Simulation summary

rev-vdW-DF2 run on NH₂NH adsorbed on O-precovered Ru(0001) with 9.8 O atoms per nm², cell cross-section 1.02 nm^2 finished: shortest bond from adsorbate N to surface Ru = 2.08 Å, N-H bond length within the adsorbate = 1.03 Å, N-N bond length within the adsorbate = 1.45 Å
vdW-DF2 run on NEt3 adsorbed on bare RuO2(110), associative (non-dissociative) adsorption at 0.85 nm⁻² finished: shortest bond from adsorbate N to surface Ru = 2.57 Å
rev-vdW-DF2 run on NH₃ adsorbed at the bare (110) facet of RuAl, associative (non-dissociative) adsorption at 1.00 nm⁻² finished: shortest bond from adsorbate N to surface Ru = 2.23 Å